Calculated properties

Calculations on ordered Hf<sub>0.25</sub>Zr<sub>0.75</sub>N (space group P-3m1) (P-3m1 chemical order, 12% hetero-pairs) with PET-OMAD-S (machine-learned potential) yield a ΔE relative to the P-6m2 configuration of 1.489 meV/atom.
Calculations on ordered GaSe<sub>0.5</sub>S<sub>0.5</sub> (space group P-3m1) (P-3m1 chemical order, 0% hetero-pairs) with PBE+D3(BJ) yield a ΔE relative to the P-6m2 configuration of -0.197 meV/atom.
Calculations on Hf1 Mo2 N3 (space group P6<sub>3</sub>/mmc) with r²SCAN (remark: doubtful: it includes the strain energy of another functional's geometry) yield a ΔE relative to the P-6m2 configuration of -15.99 meV/atom.
Calculations on Fe3 S1 Se2 (space group P-3m1) with DFT-LDA (remark: doubtful: it includes the strain energy of another functional's geometry) yield a ΔE relative to the P-6m2 configuration of -7.065 meV/atom.
With GFN1-xTB (tight binding), we obtain for 2H-WSSe a ΔE relative to the P-6m2 configuration of 3.746 meV/atom.
Calculations on ordered NiSe<sub>0.25</sub>Te<sub>0.75</sub> (space group P-3m1) (P-3m1 chemical order, 50% hetero-pairs) with optB86b-vdW (remark: doubtful: it includes the strain energy of another functional's geometry) yield a ΔE relative to the P-6m2 configuration of -0.611 meV/atom.
Calculations on MoSeTe (space group P3m1) (P3m1 order with 14% unlike pairs) with r²SCAN (remark: doubtful: it includes the strain energy of another functional's geometry) yield a ΔE relative to the P-6m2 configuration of -2.978 meV/atom.
With GGA-PBE, we obtain for ordered Ta<sub>0.5</sub>Nb<sub>0.5</sub>C (space group Pmm2) (remark: doubtful: it includes the strain energy of another functional's geometry) a ΔE relative to the P-6m2 configuration of 0.145 meV/atom.
With MACE-MPA-0 (machine-learned potential), we obtain for Al1 Hf1 (space group Imma) a ΔE relative to the P-6m2 configuration of -108.8 meV/atom.
Calculations on LaIBr (space group P-3m1) (P-3m1 order with 25% unlike pairs) with MACE-MPA-0 (machine-learned potential) (remark: doubtful: it includes the strain energy of another functional's geometry) yield a ΔE relative to the P-6m2 configuration of -7.108 meV/atom.
Calculations on Hf1 N2 Nb1 (space group Ama2) with PW91 (remark: doubtful: it includes the strain energy of another functional's geometry) yield a ΔE relative to the P-6m2 configuration of -18.15 meV/atom.
With r²SCAN, we obtain for MoSSe (space group P-3m1) (remark: doubtful: it includes the strain energy of another functional's geometry) a ΔE relative to the P-6m2 configuration of -3.227 meV/atom.
Calculations on Bi3 Ni4 Sb1 (space group P-3m1) (P-3m1 chemical order, 50% hetero-pairs) with GGA-PBE (remark: doubtful: it includes the strain energy of another functional's geometry) yield a ΔE relative to the P-6m2 configuration of -0.251 meV/atom.
Calculations on Al1 C1 W1 Zr1 (space group P3m1) (P3m1 chemical order, 33% hetero-pairs) with rSCAN (remark: doubtful: it includes the strain energy of another functional's geometry) yield a ΔE relative to the P-6m2 configuration of -20.18 meV/atom.
With SevenNet-0 (machine-learned potential), we obtain for Ge1 Hf1 O4 (space group P-3m1) (P3m1 chemical order, 25% hetero-pairs) a ΔE relative to the P-6m2 configuration of 106.0 meV/atom.
Calculations on Ag1 Co1 (space group Pmma) with MACE-MPA-0 (machine-learned potential) yield a ΔE relative to the P-6m2 configuration of -27.91 meV/atom.
Calculations on C1 In1 Sc1 Ta1 (space group P-3m1) (P3m1 chemical order, 0% hetero-pairs) with SevenNet-l3i5 (machine-learned potential) yield a ΔE relative to the P-6m2 configuration of 79.56 meV/atom.
Calculations on Cu1 Rh1 (space group Pmma) with r²SCAN (remark: doubtful: it includes the strain energy of another functional's geometry) yield a ΔE relative to the P-6m2 configuration of 8.807 meV/atom.
Calculations on Cd1 Se4 Y2 (space group P3m1) (P3m1 chemical order, 25% hetero-pairs) with r²SCAN (remark: doubtful: it includes the strain energy of another functional's geometry) yield a ΔE relative to the P-6m2 configuration of 90.47 meV/atom.
Calculations on Ge1 Ir3 La1 Si1 (space group P6<sub>3</sub>/mmc) with r²SCAN (remark: doubtful: it includes the strain energy of another functional's geometry) yield a ΔE relative to the P-6m2 configuration of 6.719 meV/atom.